First-principles data

r²SCAN run on Zr4Sr4O11 in Pm, monoclinic finished: second-order elastic constant C11 = 257 GPa, second-order elastic constant C12 = 85.2 GPa, second-order elastic constant C13 = 100 GPa, second-order elastic constant C22 = 212 GPa, second-order elastic constant C23 = 79.9 GPa, second-order elastic constant C33 = 266 GPa
r²SCAN run on HfTi2Ni4As4 in Pm finished: second-order elastic constant C46 = 3.0 GPa
r²SCAN run on PdBi2Li8O10 in C2/m, monoclinic finished: second-order elastic constant C46 = -3.8 GPa
r²SCAN run on Hf4InN in P2/m finished: second-order elastic constant C44 = 77.8 GPa, second-order elastic constant C55 = 36.8 GPa, second-order elastic constant C66 = 70.8 GPa, second-order elastic constant C15 = -18.9 GPa, second-order elastic constant C25 = 12.3 GPa, second-order elastic constant C35 = 4.6 GPa
r²SCAN+rVV10 run on Ba2SeS6 in P-1, triclinic finished: second-order elastic constant C24 = 1.1 GPa, second-order elastic constant C25 = -0.9 GPa, second-order elastic constant C26 = -0.1 GPa, second-order elastic constant C34 = 1.3 GPa, second-order elastic constant C35 = 0.1 GPa, second-order elastic constant C36 = 1.1 GPa
r²SCAN+rVV10 run on C11H11NOS2 in P-1, triclinic finished: second-order elastic constant C44 = 5.6 GPa, second-order elastic constant C55 = 8.2 GPa, second-order elastic constant C66 = 7.4 GPa, second-order elastic constant C14 = 2.9 GPa, second-order elastic constant C15 = -7.7 GPa, second-order elastic constant C16 = -4.5 GPa
r²SCAN+rVV10 run on ZrCaSb in P4/nmm, tetragonal finished: second-order elastic constant C11 = 110 GPa, second-order elastic constant C12 = 61.6 GPa, second-order elastic constant C13 = 32.7 GPa, second-order elastic constant C33 = 123 GPa, second-order elastic constant C44 = 37.9 GPa, second-order elastic constant C66 = 55.7 GPa
r²SCAN+rVV10 run on SnPt2Se6 in C2/m, monoclinic finished: second-order elastic constant C11 = 36.4 GPa, second-order elastic constant C12 = 18.1 GPa, second-order elastic constant C13 = 19.6 GPa, second-order elastic constant C22 = 144 GPa, second-order elastic constant C23 = 39.3 GPa, second-order elastic constant C33 = 130 GPa